## calcium zinc silicide (Ca3Zn9Si2) in Immm
r2SCAN meta-GGA results
mean Bader basin volume (Ca): 13.6 Å³
mean Bader basin volume (Zn): 18.5 Å³
mean Bader basin volume (Si): 21.7 Å³

## Ba-Ag-Sn-Bi compound Ba2Ag4SnBi3 in P-4m2
r²SCAN+rVV10 results
mean Bader basin volume (Ba): 28.8 Å³
mean Bader basin volume (Ag): 23.9 Å³
mean Bader basin volume (Sn): 29.4 Å³
mean Bader basin volume (Bi): 33.1 Å³

## francium potassium yttrium chloride (Fr2KYCl6) in Fm-3m
r²SCAN+rVV10 results
mean Bader basin volume (Fr): 46.2 Å³
mean Bader basin volume (K): 18.9 Å³
mean Bader basin volume (Y): 13.5 Å³
mean Bader basin volume (Cl): 36.0 Å³

## Mg-Ga compound Mg4Ga3 in P-3
r2SCAN meta-GGA results
mean Bader basin volume (Mg): 7.6 Å³
mean Bader basin volume (Ga): 35.3 Å³